| formula | method | remark | atomic adsorption energy with respect to the isolated atom (negative means binding) [eV] |
|---|---|---|---|
| single Mn adatom on 1.5% biaxially tensile-strained Cu(100) | PBEsol | the same calculation in r2SCAN+rVV10 missed its lab check on metal adatoms | -3.079 |
| Fe adatom/4H-SiC(0001):H (one H on each outermost Si) | HSE06+D3(BJ)//r2SCAN+rVV10 | the same calculation in r2SCAN+rVV10 missed its lab check on metal adatoms | -0.972 |